DFT results

PBE run on InGa4P5 (Imm2), +3% uniaxial strain along [100] finished: V/N = 22.2 Å³/atom
r2SCAN run on ZnSnSSe (#38), at 6 GPa finished: N(E) within ~0.2 eV of E_F = 0.229 states/eV per atom, mean magnitude of the group velocity on the Fermi surface = 5.303 10⁵ m/s
LDA run on TaSnS2Se2, freestanding sheet finished: N(E) within ~0.2 eV of E_F = 0.414 states/eV per atom
SCAN run on ordered NaBr0.75Cl0.25 (#221), +1% biaxial strain in the (001) plane finished: electron band mass = 0.35 m0